According to PBEsol on HSE06 geometries, the (Au_Si + Sn_Si) complex in elemental silicon (charge 0, spin 1/2, about Cs symmetry, nucleus: Si with 3 Si at 2.32 to 2.37 Å and 1 Au at 2.40 Å, with the most spin, mean of 2 alike) (remark: the isotropic part lacks core polarization) has a ²⁹Si isotropic hyperfine coupling constant of -63.3 MHz and an anisotropic HF interaction constant b for ²⁹Si (defined by A∥ = a + 2b) of -17.9 MHz.

According to PBEsol on HSE06 geometries, the (Al_Si + B_C) complex in 4H-carborundum (P6_3mc) (4H polytype, charge -1, spin 1/2, on the hexagonal site of Si and the quasi-cubic site of C, about Cs symmetry, nucleus: Si with 3 C at 1.89 to 1.90 Å and 1 B at 1.91 Å, 1.91 Å from the atom with the most spin) (remark: the isotropic part lacks core polarization) has a ²⁹Si isotropic hyperfine coupling constant of 16.0 MHz and an anisotropic HF interaction constant b for ²⁹Si (defined by A∥ = a + 2b) of 0.46 MHz.